Computed values

Calculations on a Zn atom (bonded to 4 O; 3.07 Å from the defect) at interstitial H (charge +1; as a hydroxyl; nearest metals Zn at 2.3 Å, In at 2.5 Å, Zn at 2.8 Å, In at 2.9 Å and Zn at 3.1 Å) in amorphous InGaZnO4 (cooled at 270 K/ps) with LAK on r2SCAN geometries (remark: such values missed their lab check; a learned potential made the glass) yield a zinc-67 quadrupolar coupling C_Q of -20.8 MHz.